Simulation summary

Ba2HfOS3 (Immm), biaxially strained by -0.5% in the (001) plane; HSE06 hybrid DFT; unit-cell parameter a: 4.094 angstrom; b: 5.000 angstrom; unit-cell parameter c: 16.27 angstrom; ρ: 5.638 g cm⁻³; mean NN distance: 2.581 angstrom; shortest O nearest-neighbour distance: 2.047 angstrom
Sc2Se2Te (Immm); DFT-LDA; atomic volume: 25.1 Å³/atom